PBEsol on HSE06 geometries run on MgO, Ge_{Mg} defect, charge +1, spin 1/2, about Oh symmetry, nucleus: Mg with 6 O at 2.07 to 2.15 Å, 4.24 Å from the atom with the most spin, mean of 6 alike (remark: this charge is never the stable one; the isotropic part lacks core polarization) finished: isotropic ²⁵Mg hyperfine coupling a = -5.41 MHz, axial ²⁵Mg hyperfine coupling b (A∥ = a + 2b) = -0.33 MHz